Calculated properties

formula, symmetry, case, theory, result
LiPO3, Aem2, -, DFT-HSE06, calculated band gap 7.47 eV
ZrNi3, R-3m, no spin, DFT-r2SCAN, formation energy -0.44 eV/atom
Li3V2O5, C2/c, -, r2SCAN+U, volume 8.4 Å³/atom
EuOs3B2, P6/mmm, -, DFT-r2SCAN, volume 13.5 Å³/atom
Rh2F13, P-1, -, DFT-r2SCAN, formation energy -1.28 eV/atom
Rb3Mn4CuP4, I4/mmm, -, DFT-r2SCAN, largest atomic moment 3.91 μB; magnetisation 0.00 T; lead of parallel spins over the best other order -448 meV per magnetic atom
KNaSe, P4/nmm, -, r2SCAN+rVV10, formation energy -1.31 eV/atom
YbCuTeF, P4/nmm, -, DFT-HSE06, calculated least direct gap 2.42 eV